Simulation summary

formula  space group  case  functional  result
In8Te2Se3S3  -  neutral In antisite on the Se site (site 2 of 3) in a sheet, 32-atom cell, from the pure elements  PET-OMat-S (machine-learned potential)  defect formation energy 2.1 eV
(010) SrAg2InGa surface  Imm2  8.9 Å film  r2SCAN meta-GGA  work function 3.5 eV
(110) Rh5Pt surface  P4/mmm  7.6 Å film  optB86b-vdW  work function 5.5 eV
Zr4N3  C2/m  neutral H interstitial, 42-atom cell  HISS  density of states within about 0.4 eV of the Fermi level 0.300 states/eV per atom